Computed values

- [Cu(OH)3(H2O)]⁻ in aqueous solution, square planar, doublet: B3LYP-D4/C-PCM with no outer waters highest harmonic vibrational frequency 3833 1/cm
- aqueous [CoF(H2O)5]⁺, octahedral, quartet: B3LYP-D4/C-PCM with no outer waters highest harmonic vibrational frequency 3830 1/cm